formula; space group; case; method; remark; mean electron effective mass [electron masses]
AsCl5; C2/m; -; DFT-LDA; -; 0.63
monoclinic HfBaSb2O8; C2/m; -1.5% isotropic strain within the (001) plane; hybrid DFT (HSE06); -; 0.48
Al3GaO4; C2; +2% biaxial strain in the (001) plane; DFT-LDA; doubtful; 0.94
triclinic C4H9NO2Se; P-1; -0.5% uniaxial deformation along [010]; rVV10; doubtful; 2.20
Pb4Cd2O4BrCl3; P1; -; DFT-LDA; -; 0.45
fergusonite lutetium niobate; -; -; hybrid DFT (HSE06); doubtful; 1.40
triclinic C7H5NS5; P-1; under uniaxial strain of -1.5% in the [100] direction, other dimensions fixed; r2SCAN+D4; -; 1.50
hexagonal MgCaPH; P63mc; -; DFT (r2SCAN); -; 0.56
monoclinic BaP2O6 (barium metaphosphate); C2/c; constrained to the BaAs2O6 lattice; DFT (PBEsol); -; 0.57
cubic ScCuF4; P-43m; pressure: 4 GPa; DFT (PBEsol); -; 0.63
orthorhombic CIAs; Pmmn; -; TASK; -; 1.07
monoclinic TiPbAs2O8; C2/m; -; MGGAC; doubtful; 1.42